Simulation summary

Task: estimate the ωB97X-D3(BJ) result for gaseous TiCl3(OAc) (name: (acetato)trichlorotitanium).
Answer: Cl-Ti-O bond angle (min.) 89 °, ∠(Cl–Ti–O)_max 153 ° and θ(O–Ti–O) 63 °